Compound & Symmetry & Theory & Remark & ΔH$_{f}$ [eV atom⁻¹] \\
\hline
KEuPd$_{5}$Ag$_{5}$ & Cmm2, no. 35 & PET-OMat-S (machine-learned potential) & - & -0.21 \\
ZrZnSi & P$\bar{6}$2m, no. 189 & AM05 & doubtful: it includes the strain energy of another functional's geometry & -0.61 \\